DFT results

corundum (Al₂O₃), point defect P_Al, net spin 0 μB at charge -2 and 1 μB at charge -3
functional: r2SCAN meta-GGA
remark: one charge is never the lowest (negative U); such barriers missed their lab check, and real ones can be far lower
classical activation energy for electron capture at charge -2, from the CC diagram: 0.29 eV